Computed values

According to hybrid DFT (HSE06), the tetragonal O₆TiZr₂(100) surface (P4₂/mnm, No. 136) (t_film = 7.1 Å) has a surface energy of 1.08 J/m².
According to DFT (PBEsol), the monoclinic Al₂Cu₄Zr₃(100) surface (C2/m, No. 12) (t_film = 8.7 Å) has a surface energy of 1.80 J/m².
According to hybrid DFT (HSE06), the orthorhombic NZnZr₃(110) surface (Cmcm, No. 63) (t_film = 6.4 Å) (remark: doubtful: it includes the strain energy of another functional's geometry) has a surface energy of 2.15 J/m².
According to DFT (PBEsol), the orthorhombic PdTa₅(010) surface (Cmmm, No. 65) (t_film = 6.7 Å) has a surface energy of 3.03 J/m².
According to HSE12, the trigonal BiCoCuSn(11-20) surface (P3m1, No. 156) (t_film = 6.1 Å) (remark: doubtful: it includes the strain energy of another functional's geometry) has a surface energy of 1.05 J/m².
At the r²SCAN+SOC level, the (100) surface of Mg2LaZn2 (I4/mmm) (4.3 Å film) shows a surface energy of 0.98 J/m².
According to DFT (PBEsol), the tetragonal In₄SbSe₃(100) surface (I4/mmm, No. 139) (t_film = 14.7 Å) has a surface energy of 0.33 J/m².
According to DFT (r2SCAN), the monoclinic CoMo₂W₂(010) surface (Cm, No. 8) (t_film = 6.3 Å) has a surface energy of 3.26 J/m².
According to optPBE-vdW, the (001) surface of In2Te (C2/m) (6.2 Å film) (remark: doubtful: it includes the strain energy of another functional's geometry) has a surface energy of 0.21 J/m².
According to EAM (force field), the tetragonal Cu₄Ni₄Pt(100) surface (I4/mmm, No. 139) (t_film = 11.4 Å) has a surface energy of 2.05 J/m².
At the hybrid DFT (HSE06) level, the tetragonal ordered Mg₀.₂Cd₀.₈S(100) surface (I-4m2, No. 119) (t_film = 8.2 Å) shows a surface energy of 0.44 J/m².
According to r²SCAN+rVV10, the hexagonal AsNiPZr₂(11-20) surface (P6₃/mmc, No. 194) (t_film = 3.8 Å) has a surface energy of 1.92 J/m².
According to HSEsol, the tetragonal AgCu₉(101) surface (P4/mmm, No. 123) (t_film = 7.7 Å) (remark: doubtful: it includes the strain energy of another functional's geometry) has a surface energy of 1.62 J/m².
At the DFT (PBEsol) level, the orthorhombic CrMnV₃(001) surface (Cmcm, No. 63) (t_film = 6.1 Å) shows a surface energy of 3.32 J/m².
According to HISS, the monoclinic AlCuSeTe(010) surface (Cc, No. 9) (t_film = 8.2 Å) (remark: doubtful: it includes the strain energy of another functional's geometry) has a surface energy of 0.44 J/m².
At the DFT (r2SCAN) level, the tetragonal Cu₂Ga₂Y(100) surface (P4/nmm, No. 129) (t_film = 8.1 Å) shows a surface energy of 1.43 J/m².